DFT results

We ran r²SCAN on K₃LiHg₂F₉ in P-3m1 and found that its mean Bader charge on potassium atoms is 0.91 e, its mean Bader charge on lithium atoms is 0.92 e, its mean Bader charge on mercury atoms is 1.43 e and its mean Bader charge on fluorine atoms is -0.72 e.
When Sr₃In₂O₅Br₂ in I4/mmm is calculated with r2SCAN+rVV10, the mean Bader charge on strontium atoms is 1.61 e, the mean Bader charge on indium atoms is 1.91 e, the mean Bader charge on oxygen atoms is -1.41 e and the mean Bader charge on bromine atoms is -0.78 e.
When Sc₃Cu₄ in I4/mmm is calculated with r²SCAN, the mean Bader charge on scandium atoms is 1.26 e and the mean Bader charge on copper atoms is -0.90 e.
We ran r²SCAN on La₂MgCo in P4/mmm and found that its mean Bader charge on lanthanum atoms is 0.89 e, its mean Bader charge on magnesium atoms is -0.42 e and its mean Bader charge on cobalt atoms is -1.37 e.